First-principles data

With DFT-HSE06, we obtain for Mg1 Pb2 Sn2 Te5 (Imm2) a volume of 32.0 Å³/atom.